At the HSE06 hybrid DFT level, the F_O defect in a-In-Zn-O (In/Zn = 1/2) (averaged over sites) (remark: a learned potential made the glass; not checked against measurements; some sites trap no further electrons; some of its traps are shallow in r2SCAN, and may ionise in a larger cell) shows a (+/-) level's depth below the conduction band minimum of -0.98 eV.
According to B2GP-PLYP-D3(BJ)//ωB97X-D3(BJ), gaseous ZrH (name: zirconium monohydride) (remark: not checked against measurements; a ground state's spin is unsure; spin-contaminated) has an EA (vertical) of 0.67 eV and an EA_ad of 0.69 eV.
At the r2SCAN meta-GGA level, an O atom (bonded to 2 In and 1 Ga; 2.83 Å from the defect) at an O vacancy holding one H (charge -1; as H on metal; the missing O was bonded to 1 In, 2 Ga and 1 Zn; nearest metals Zn at 1.5 Å, Ga at 1.8 Å, Ga at 2.1 Å, Zn at 2.6 Å and In at 3.6 Å) in a-InGaZnO (In:Ga:Zn = 2:3:1) (remark: such values missed their lab check; a learned potential made the glass; metals trap two of the electrons, and in HSE06 such forms are almost never as stable as charge +1) shows a ¹⁷O C_Q of 5.65 MHz and an electric field gradient asymmetry parameter of 0.35.
At the rev-vdW-DF2//r²SCAN+rVV10 level, the removal of one surface atom as SiF4(g) on 4H-SiC(0001), with one H on each top Si atom, after replacing 9.2 H per nm² by F (0.98 nm² surface cell) (remark: not checked against measurements; a rebuilt layer, which a real surface needn't reach; an upper bound; on the hexagonally stacked one of this polytype's two terraces) shows an energy of removal at the most favourable site found, using surface ligands where any are needed of 8.69 eV.
At the ωB97X-D3(BJ) level, gaseous In(OAc)2⁻ (singlet, anion of: bis(acetato)indium) shows a Hirshfeld charge q(In) of 0.16 e and a Hirshfeld charge on each acetato ligand of -0.58 e.
According to r²SCAN+rVV10, Mo(C6H6)2 on amorphous SiO2 with 4.1 Si-CH3 groups/nm² (associative (non-dissociative) adsorption at 0.69 nm⁻²) (remark: one small patch, and a learned potential made the glass) has a net QTAIM charge of the adsorbate of 0.02 e and a vacuum-level change caused by the adsorbate of -0.03 eV.
At the r²SCAN-D4/SMD//B3LYP-D4 with no outer waters level, the aqueous conversion of [WO2(O2)(OH)]⁻ (roughly trigonal bipyramidal, singlet, ligand bound by 2 O) to [WO2(O2)(OH)(H2O)]⁻ (octahedral, singlet, ligand bound by 2 O) (balanced by liquid water; ligand, in any protonation state: peroxide) (remark: not checked against measurements) shows a standard-state Gibbs free energy change (25 °C) of 18.9 kJ/mol.
According to HSE06 hybrid DFT, a Ga atom (bonded to 5 O at 1.87 to 2.04 Å; 1.2 Å into the β-Ga2O3 from the interface) in a stack of amorphous SiO2 on (001) β-Ga2O3 (remark: one small model of the interface) has a gallium partial atomic charge (IAO scheme, ground state) of 1.18 e.
According to rev-vdW-DF2, adsorbed O2 on the distorted bare c-TaN(100) surface (coverage 0.65 per nm², reacted: split into 2 × O (on Ta), 1 O-O bond opened) (remark: the same calculation in r2SCAN+rVV10 missed its lab check; the thin slab distorts; the surface is metastable, as it has a lower form; other products may be lower) has a reactive adsorption energy E_ads vs. gas-phase adsorbate (more negative = stronger binding) of -8.18 eV.
At the r²SCAN+rVV10 level, the reaction Hf(MeCp)2Me(OMe) → C14H19HfO* + H* (by C-H scission; Hf(MeCp)2Me(OMe) = methoxo(methyl)bis(methylcyclopentadienyl)hafnium) at a full inhibitor layer of ethanol (bound by EtOH → C2H5O* + ½ H2; 5.7 per nm²), less one molecule per cell, on clean Ru(0001) (1.57 nm² supercell) (remark: not checked against measurements; an unconfirmed saddle; the inhibitors move aside, over an unknown barrier) shows an E_TS relative to the separated reactants of 0.09 eV, an activation energy from the adsorbed state of 0.79 eV and an E_TS(inhibited) − E_TS(uninhibited), each at its best site of 2.41 eV.
According to r²SCAN+rVV10, a T-phase (P42/nmc) ZrO2 (001) film with 6 layers of metal ions and vacuum on both sides (planes indexed using lattice constants 3.6, 3.6, 5.2 Å, after adsorption of 4 H2O on each face of the 26 Å² cell) (remark: not checked against measurements) has a bulk energy difference ΔE, parent phase minus monoclinic (P21/c) phase of 60.9 meV per cation.
According to HSE06-D3(BJ)//r²SCAN+rVV10, the reaction C2H3O2* + H2O → AcOH + OH* at a full inhibitor layer of acetic acid (bound by AcOH + OH* → C2H3O2* + H2O; 5.6 per nm²) on OH-covered Cu2O(100) (5.6 bridging OH per nm²), a model for native Cu oxide (1.43 nm² supercell) (remark: r2SCAN+rVV10 missed its lab check on layers' densities and losses; the reference surface relaxed to a lower form) has a reaction energy from the separated reactants to the adsorbed products of -0.57 eV, an E(separated products) − E(separated reactants) of 0.16 eV and a gaseous product desorption energy of 0.73 eV.
According to B2GP-PLYP-D3(BJ)//ωB97X-D3(BJ), gaseous MoO2Cl(OH) (name: chloro(hydroxo)dioxomolybdenum) (remark: not checked against measurements; spin-contaminated) has a vertical ionization potential of 12.23 eV.
According to r2SCAN meta-GGA, H_i in a-In-Ga-Zn-O (In:Ga:Zn = 3:1:2) (charge state -1, H bonded to In (1.78 Å) and Zn (1.82 Å), closest O 2.46 Å away from H) (remark: a learned potential made the glass; this method's wavenumbers just missed their lab check) has a highest harmonic vibrational frequency of H of 1658 cm⁻¹ and a net charge on H by Bader partitioning of -0.42 e.
According to LAK + Boltzmann transport with a constant relaxation time, Au2PbP2 in Cmcm, orthorhombic (r²SCAN geometry, a < c < b setting) (remark: the same calculation in r2SCAN missed its lab check on Hall coefficients for a constant mean free path) has an ordinary low-field Hall coefficient R_H for B ∥ a at 295 K (negative for electrons) of 3.91 ×10⁻¹⁰ m³/C, an ordinary R_H (B ∥ b, B → 0, 295 K) of -1.60 ×10⁻¹⁰ m³/C, a normal Hall coefficient at 295 K in a weak magnetic field parallel to c (negative for n-type conduction) of 0.182 ×10⁻¹⁰ m³/C and an orientation-averaged normal Hall coefficient at 295 K (low field, negative for n-type conduction) of 0.832 ×10⁻¹⁰ m³/C.
At the ωB97M-V//ωB97X-D3(BJ) level, the gas-phase dissociation SiH2(nBu)⁺ → SiH2 + nBu⁺ (rearranged) (remark: not checked against measurements) shows a reaction energy for dissociation at 0 K of 2.93 eV.
At the r²SCAN+rVV10 level, the reaction Si2H6(g) → Si2H5* + H* (dissociative adsorption; Si2H5 goes to the Sn atom and H to the Ge atom) at neighbouring atoms of two dimers in one row (bare Ge and bare Sn) on clean Ge(001)-2×1 (2.56 nm² cell) (remark: this method missed its lab check on barriers) shows an activation barrier relative to the adsorbed state of 0.63 eV, an E_TS relative to separated reactants of 0.10 eV, a reverse activation energy of 1.22 eV and a max(E_j − E_i) over all states i and later states j of the reaction path of 0.63 eV.
At the r2SCAN meta-GGA level, an O atom (bonded to 2 In and 2 Zn at 1.97 to 2.23 Å) in amorphous In-Zn-O with In:Zn = 1:1 (defect-free, melt-quenched sample 4) (remark: such values missed their lab check; a learned potential made the glass) shows a ¹⁷O C_Q of -2.09 MHz and an electric field gradient asymmetry parameter of 0.07.
According to r²SCAN-D4/SMD//B3LYP-D4, the aqueous cleavage of the Si-H bond of SiH(SiH3)2-H (a cluster model of silicon) by water (helped by ethylenediamine) (3 further explicit waters, etchant at 1 mol/L, associative path) (remark: this method missed its lab check; the change with temperature is unreliable) has a log10(k_Eyring/s⁻¹) per bond at 80 °C with 1 mol/L etchant of 1.4.
At the r²SCAN ΔSCF on r²SCAN+rVV10 geometries level, an F atom (bonded to W; one of 6 alike) of intact adsorbed WF6 on β-Si3N4 (0001) with surface densities of 6.0 nm⁻² for NH2 and 6.0 nm⁻² for NH (adsorption density 0.67 nm⁻²) (remark: not checked against measurements) shows a F 1s binding-energy shift excluding final-state relaxation, relative to F bound to W in gaseous WF6 of -2.55 eV.
According to HISS, an O vacancy near the interface of amorphous HfO2 on amorphous In2O3 (1.3 Å into the amorphous In2O3 from interface 1, at a site bonded to 1 Hf + 3 In, Fermi level at the VBM of amorphous In2O3, against O2 molecules) (remark: one site in one model; not converged with the cell's size; not checked against measurements) has a formation energy of the 0 charge state of 4.11 eV.
At the rev-vdW-DF2//r²SCAN+rVV10 level, the reaction EtSH → SEt* + H* (by S-H scission; EtSH = ethanethiol) on clean Cu(111) (0.88 nm² supercell) (remark: r2SCAN+rVV10 missed its lab check on barriers) shows an activation energy from the adsorbed state of 0.45 eV and an E_TS relative to the separated reactants of -0.29 eV.
At the rev-vdW-DF2 level, the reaction Al(CH2CHCH2)(N(CH3)2)2* → Al(N(CH3)2)2* + CH2CHCH2* on Al/Ir-terminated IrAl(110) shows a d(Al–C) at the transition state for the bond being cleaved of 2.89 Å, a rigid-slab imaginary frequency at the first-order saddle point, given as a positive number of 118 cm⁻¹, a net charge on the adsorbate at the saddle point (Bader partitioning) of 0.07 e and a ΔZPE‡ (forward) of -0.07 eV.
At the ωB97M-V/SMD//B3LYP-D4 with 12 explicit outer waters plus a DLPNO-CCSD(T) correction found without them level, the ligand-exchange equilibrium [Ge(HO2)(OH)3(H2O)] + H2O2 ⇌ [Ge(HO2)2(OH)2(H2O)] + H2O in water (ligand, in any protonation state: peroxide) (remark: not checked against measurements, and ωB97M-V/SMD's mean absolute error on binding constants is 1.8 log units) shows a log K value for the reaction at 25 °C of -2.9.
According to r²SCAN+rVV10, Mo on Te's site in free-standing monolayer 2H-MoTe2 (remark: such values missed their lab check) has a (2+/+) level relative to the valence band maximum of -0.50 eV, a (2+/+) level's depth below the conduction band minimum of 1.67 eV, a defect level ε(+2/+1) with respect to the vacuum level of -5.58 eV, a (+/0) level relative to the valence band maximum of 0.15 eV, a (+/0) level's depth below the conduction band minimum of 1.03 eV and a defect level ε(+1/0) with respect to the vacuum level of -4.93 eV.
According to DFT (PBEsol), Si-site S at the coincidence heterointerface of CoSi2(111) (Si termination) with Ti(0001) (areal solute density 1/0.86 nm⁻², commensurate 7:12 surface cells, θ = 10.9°, ε(Ti) = -2.2%, -2.2%) (remark: not checked against measurements; an idealized interface, with no sites tried inside the Ti; the partner has distorted; the interface was relaxed in a higher electronic state) has a ΔE_seg for the lowest-energy segregation site, bulk CoSi2 substitutional reference (negative = attractive) of -1.71 eV.
According to r2SCAN meta-GGA, the O-site F dopant in amorphous InGaZnO (In/Ga/Zn = 1/2/1) (at an O site originally bonded to Ga at 1.83 Å, Zn at 1.91 Å, Ga at 1.97 Å) (remark: a learned potential made the glass; not checked against measurements; one site in one model; may include the glass's own relaxation; the ion has left its site, so it's more like an interstitial near a neutral vacancy) has a (+/-) level's depth below the conduction band minimum of -0.57 eV.
According to PBEsol on r²SCAN+rVV10 geometries, Ruddlesden-Popper Ba2ZrO4 ((001) film at +2% biaxial strain, space group P42/ncm, the ideal Ruddlesden-Popper cell's axes a ≤ b) (remark: not checked against measurements) has an a-axis Born effective charge averaged over the Ba atoms of 2.50 e, an average Born effective charge of Ba along the b axis of 2.50 e, an average Born effective charge of Ba along the c axis of 3.05 e, an a-axis Born effective charge averaged over the Zr atoms of 5.78 e, an average Born effective charge of Zr along the b axis of 5.78 e and an average Born effective charge of Zr along the c axis of 5.32 e.
At the B2GP-PLYP-D3(BJ)//ωB97X-D3(BJ) level, the gas-phase dissociative ionization e⁻ + WO2Br → WO2⁺ + Br + 2 e⁻ (remark: not checked against measurements) shows a 0 K thermochemical threshold energy of 12.89 eV.
At the ωB97M-V//ωB97X-D3(BJ) level, gaseous Mo(PhEt)(CO) (name: carbonyl(ethylbenzene)molybdenum) shows a lowest-energy spin multiplicity of 1.
At the HSE06 ΔSCF on r²SCAN geometries level, a Zn atom (with a share of the trapped electrons; neighbours O at 1.91 and 1.93 Å; nearest metal In at 2.61 Å; 1.48 Å from the defect) at an O vacancy holding one H (charge -1; as H on metal; the missing O was bonded to 2 In and 1 Ga; nearest metals Zn at 1.5 Å, In at 1.9 Å, Zn at 2.1 Å, Zn at 2.6 Å and Ga at 3.0 Å) in amorphous InGaZnO4 (cooled at 270 K/ps) (remark: not checked against measurements; a learned potential made the glass; metals trap two of the electrons, and in HSE06 such forms are almost never as stable as charge +1; includes a lasting rearrangement of the glass; without the cell's charged background, about 0.2 eV higher per unit of positive charge) shows a Zn 2p binding energy relative to the average for zinc in the defect-free film of 0.41 eV.
At the harmonic transition-state theory on r²SCAN+rVV10//rev-vdW-DF2 level, the reaction CH3N* → CH2N* + H* on Al-terminated θ-CuAl2(001) (remark: the same calculation in rev-vdW-DF2 missed its lab check on barriers) shows a log10(k_f/s⁻¹) at 200 °C of -1.0, a log10(k_f/s⁻¹) at 300 °C of 1.4, a log10(k_f/s⁻¹) at 400 °C of 3.1 and a log10 of the reverse rate coefficient in s⁻¹ per surface site at 300 °C, for unit coverages of the reacting species of 8.3.